Simulation summary

At the transition-state theory on ωB97M-V//r2SCAN+rVV10 with a CCSD(T) cluster correction level, the reaction O-H* + O-SiCl3* → (O)2SiCl2* + HCl (later ligand exchange; following O-H* + SiCl4 → O-SiCl3* + HCl; the grafted Si is bonded to one O of the surface) on hydroxylated (101) surface of α-cristobalite SiO₂, 4.9 OH nm⁻², all single silanols (1.63 nm² supercell) (remark: r2SCAN+rVV10 missed its lab check on barriers) shows a log10 of the rate constant in s⁻¹ at 100 °C of -8.6, a log10 of the rate constant in s⁻¹ at 200 °C of -4.3, a log10 of the rate constant in s⁻¹ at 300 °C of -1.6 and a log10 of the rate constant in s⁻¹ at 400 °C of 0.4.